Ru3Zn2Ge (ruthenium zinc germanide) (P2/m, no. 10) by DFT-HSE06 => volume 13.4 Å³/atom
Sc2GeSe (R-3m) by DFT (LDA) => volume 19.4 Å³/atom
Ca2PtAuP2 (Amm2) by PET-OMat-S (machine-learned potential) => highest zone-centre vibration of the computed cell 343.4 cm⁻¹
InScO3 (R3c) by DFT-HSE06 => computed band gap 4.45 eV
HfRu2Sb (hafnium ruthenium antimonide) (P4/mmm, no. 123) by DFT-HSE06 => computed band gap 0.00 eV
Zr3MoRh2 intermetallic (P4/mmm, no. 123) by DFT-r2SCAN => resistivity at 300 K 24.8 μΩ cm
ordered HfIn0.5Ga0.5 (Amm2, no. 38) by N12 => formation energy -0.33 eV/atom
Mo2P3 (P-6m2) by r²SCAN+SOC => density of states within about 0.2 eV of the Fermi level 0.198 states/eV per atom
Sc3AlO6 (scandium aluminum oxide) (P-3m1, no. 164) by DFT-HSE06 => volume 11.6 Å³/atom
SrLaAgSe3 (C2/m) by DFT-PBEsol => electron effective mass 0.41 m_e
K2PI5 (I4mm) by DFT-HSE06 (remark: doubtful: it includes the strain energy of another functional's geometry) => formation energy -0.86 eV/atom
Pt2TaS3TeSe2 (Cm, no. 8) by mBEEF => computed band gap 0.00 eV